Within r²SCAN, CaV₃O₆ (#71) is found to have a volume per atom of 11 Å³ per atom.

Within r2SCAN+rVV10, NbVP (#62) is found to have a volume per atom of 14 Å³ per atom.

Within HSE, CuHg₂GaS₄ (#82) is found to have a volume per atom of 22 Å³ per atom.

Zr3ZnGa3 (C2/m) was studied in r²SCAN, where its volume per atom equals 18 Å³ per atom.

Zr₂NbGe₂ (#127) was studied in r²SCAN, where its volume per atom equals 18 Å³ per atom.

ErNiIn (#189) was studied in GGA-PBEsol, where its volume per atom equals 19 Å³ per atom.

Mn₃Co₄Ge₆ (#35) was studied in r²SCAN, where its volume per atom equals 13 Å³ per atom.

Within r²SCAN, Rh₅CdGa₄ (#123) is found to have a volume per atom of 14 Å³ per atom.